Computed values

Q: What does r2SCAN meta-GGA give for In-doped wurtzite AlN (16.7% of cations replaced), dopants in full columns along [0001] (stress-free, Al40In8N48 cell)?
A: The v<sub>L</sub> along c at constant D is 9.58 km/s.

Task: estimate the HSE06 hybrid DFT result for wurtzite-type AlN with magnesium substituted on 8.33% and vanadium on 4.17% of the cation sites (stress-free, one quasi-random Al42Mg4V2N48 cell).
Answer: v<sub>L</sub> along c at constant D 10.53 km/s

Q: What does HSE06 hybrid DFT give for wurtzite Al<sub>0.67</sub>Sc<sub>0.33</sub>N containing 2.08 at.% boron relative to total cations (stress-free, one quasi-random Al31Sc16BN48 cell)?
A: The v<sub>L</sub> along c at constant D is 8.86 km/s.

Q: What does DFT (PBEsol) give for anion-substituted WZ GaN ([As] = 2.08% of anions) (stress-free, Ga48N47As cell) (remark: not checked against measurements)?
A: The v<sub>L</sub> along c at constant D is 7.85 km/s.

Task: estimate the DFT (PBEsol) result for wurtzite Ga0.75Sc0.25N with La on 12.5% of the cation sites (stress-free, one quasi-random Ga30Sc12La6N48 cell) (remark: not checked against measurements).
Answer: v<sub>L</sub> along c at constant D 6.31 km/s

Q: What does DFT-LDA give for hexagonal wurtzite Al<sub>0.75</sub>Sc<sub>0.25</sub>N with a cation-site Be fraction of 8.33% and an anion-site O fraction of 8.33% (stress-free, one quasi-random Al32Sc12Be4N44O4 cell)?
A: The v<sub>L</sub> along c at constant D is 8.96 km/s.

Task: estimate the DFT-LDA result for wurtzite GaN containing 16.7 at.% gadolinium relative to total cations ((0001) film at 0% biaxial strain, one quasi-random Ga40Gd8N48 cell) (remark: not checked against measurements).
Answer: v<sub>L</sub> along c at constant D 6.68 km/s

Q: What does r2SCAN meta-GGA give for Al-doped wurtzite ZnO with Al on 8.33% of cation sites and charge-compensating vacancies on 4.17% of cation sites (stress-free, one quasi-random Zn42Al4O48 cell) (remark: not checked against measurements)?
A: The v<sub>L</sub> along c at constant D is 6.36 km/s.

Q: What does r2SCAN meta-GGA give for wurtzite GaN containing 50 at.% scandium relative to total cations ((0001) film at -1% biaxial strain, one quasi-random Ga24Sc24N48 cell) (remark: not checked against measurements)?
A: The v<sub>L</sub> along c at constant D is 6.80 km/s.

Task: estimate the DFT-LDA result for wurtzite AlN with Mg on 8.33% of the cation sites and Si on 8.33% of the cation sites ((0001) film at +1% biaxial strain, one quasi-random Al40Mg4Si4N48 cell) (remark: not checked against measurements).
Answer: v<sub>L</sub> along c at constant D 10.48 km/s

Task: estimate the r2SCAN+rVV10 result for wurtzite-type AlN with calcium substituted on 16.7% and titanium on 16.7% of the cation sites ((0001) film at -2% biaxial strain, one quasi-random Al32Ca8Ti8N48 cell) (remark: not checked against measurements).
Answer: v<sub>L</sub> along c at constant D 9.31 km/s

Task: estimate the DFT-LDA result for wurtzite-type Al<sub>0.75</sub>Sc<sub>0.25</sub>N with magnesium substituted on 4.17% and silicon on 4.17% of the cation sites (stress-free, one quasi-random Al32Sc12Si2Mg2N48 cell).
Answer: v<sub>L</sub> along c at constant D 9.04 km/s

Q: What does r2SCAN+rVV10 give for wurtzite-type AlN with strontium substituted on 12.5% and titanium on 12.5% of the cation sites (stress-free, one quasi-random Al36Sr6Ti6N48 cell)?
A: The v<sub>L</sub> along c at constant D is 8.99 km/s.

Q: What does r2SCAN+rVV10 give for wurtzite-type Al<sub>0.75</sub>Sc<sub>0.25</sub>N with zinc substituted on 8.33% and silicon on 8.33% of the cation sites (stress-free, one quasi-random Al28Sc12Si4Zn4N48 cell)?
A: The v<sub>L</sub> along c at constant D is 9.05 km/s.

Task: estimate the r2SCAN+rVV10 result for wurtzite GaN containing 50 at.% gadolinium relative to total cations (stress-free, one quasi-random Ga24Gd24N48 cell) (remark: not checked against measurements).
Answer: v<sub>L</sub> along c at constant D 5.30 km/s

Q: What does r2SCAN meta-GGA give for wurtzite AlN containing 16.7 at.% ytterbium relative to total cations (stress-free, one quasi-random Al40Yb8N48 cell)?
A: The v<sub>L</sub> along c at constant D is 8.22 km/s.

Q: What does r2SCAN+rVV10 give for wurtzite ZnO with Mg on 33.3% of the cation sites ((0001) film at +2% biaxial strain, one quasi-random Zn32Mg16O48 cell) (remark: not checked against measurements)?
A: The v<sub>L</sub> along c at constant D is 6.36 km/s.

Q: What does r2SCAN meta-GGA give for Y-doped wurtzite Zn<sub>0.67</sub>Mg<sub>0.33</sub>O with Y on 8.33% of cation sites and charge-compensating vacancies on 4.17% of cation sites (stress-free, one quasi-random Zn26Mg16Y4O48 cell) (remark: not checked against measurements)?
A: The v<sub>L</sub> along c at constant D is 6.39 km/s.

Task: estimate the DFT (PBEsol) result for wurtzite GaN containing 8.33 at.% yttrium relative to total cations ((0001) film at +2% biaxial strain, one quasi-random Ga44Y4N48 cell) (remark: not checked against measurements).
Answer: v<sub>L</sub> along c at constant D 7.19 km/s

Q: What does DFT (PBEsol) give for wurtzite Al0.75Sc0.25N with Mg on 2.08% of the cation sites and Zr on 2.08% of the cation sites (stress-free, one quasi-random Al34Sc12ZrMgN48 cell)?
A: The v<sub>L</sub> along c at constant D is 8.82 km/s.

Q: What does r2SCAN+rVV10 give for hexagonal wurtzite Al<sub>0.67</sub>Sc<sub>0.33</sub>N with a cation-site Ca fraction of 8.33% and an anion-site O fraction of 8.33% (stress-free, one quasi-random Al28Sc16Ca4N44O4 cell)?
A: The v<sub>L</sub> along c at constant D is 8.60 km/s.

Q: What does DFT (PBEsol) give for wurtzite ZnO containing 25 at.% cadmium relative to total cations ((0001) film at +2% biaxial strain, one quasi-random Zn36Cd12O48 cell) (remark: not checked against measurements; the gap is narrow, which makes responses unsure)?
A: The v<sub>L</sub> along c at constant D is 5.35 km/s.

Q: What does r2SCAN meta-GGA give for wurtzite GaN with Ca on 16.7% of the cation sites and Si on 16.7% of the cation sites (stress-free, one quasi-random Ga32Ca8Si8N48 cell) (remark: not checked against measurements)?
A: The v<sub>L</sub> along c at constant D is 7.53 km/s.

Q: What does r2SCAN meta-GGA give for wurtzite-type AlN with magnesium substituted on 4.17% and silicon on 4.17% of the cation sites (stress-free, one quasi-random Al44Mg2Si2N48 cell)?
A: The v<sub>L</sub> along c at constant D is 11.12 km/s.